Calculated properties

Mg3RhCu2In3 in P-62m by SOGGA (remark: doubtful) -> electronic density of states near the Fermi level (within about 0.2 eV) 0.360 states/eV per atom
V2TiSe6 in C2/m, no. 12, 2D form, 1 ML by DFT (LDA) (remark: doubtful: it includes the strain energy of another functional's geometry) -> ΔHf -0.77 eV per atom
sillimanite (Al2SiO5), Ga_Al center (6-fold site), substituted fraction x = 1/8 by DFT-r2SCAN -> cell parameter a 7.719 Å, unit-cell edge length b 5.792 Å, c 7.526 Å, ⟨d⟩ from the doped site to its 6 NNs 1.973 Å, ΔV_atom/V_atom 1.313 %
MoWVGe6(100) in Fmm2, no. 42, t_film = 4.6 Å by WC (remark: doubtful: it includes the strain energy of another functional's geometry) -> surface formation energy 1.68 J m⁻²
ordered Zr0.5Ti0.5S2 in P2/m, no. 10, 2D form, 2-layer-thick film by BEEF-vdW -> theoretical band gap 0.52 eV
alpha-sodium metavanadate, F_O center (2-fold site), substituted fraction x = 1/24 by DFT-PBEsol -> energy of substitution 0.87 eV
HfFeNiSi2 in I-4m2, Sb substituting for Si, 1 in 10 by SG4 -> electronic density of states near the Fermi level (within about 0.4 eV) 0.654 states/eV per atom
Sr3Rh2Zn in R-3c, Ca substituting for Sr, 1 in 12 by DFT-HSE06 -> energy of substitution -0.07 eV
GaRh2Hf in P4/mmm, no. 123, N_i⁰ center, relative to the pure elements, supercell of 32 atoms by vdW-DF-cx (remark: doubtful: it includes the strain energy of another functional's geometry) -> E_form -0.19 eV
PtTaS2Se2 in P3m1, no. 156, Pt_Ta⁰ center, 24-atom host supercell by vdW-DF3-opt2 -> electronic density of states near the Fermi level (within about 0.4 eV) 0.297 states/eV per atom
Pt2Cr in Fmmm, no. 69, Cr_Pt⁰ center, 36-atom host supercell by DFT-PBEsol (remark: doubtful: it relaxed to a cell whose proportions differ from the given one's by over 8%) -> electronic density of states near the Fermi level (within about 0.4 eV) 0.754 states/eV per atom, spin polarisation near the Fermi level -0.47 %, net magnetic moment of the simulation cell (spin only) 1.626 μB, maximum local spin moment 2.136 μB
ordered Ge0.3125Si0.6875 in Cm, no. 8, V_Si⁰ center (site 3 of 11), 32-atom host supercell by TASK -> theoretical energy gap between occupied and unoccupied states 0.000 eV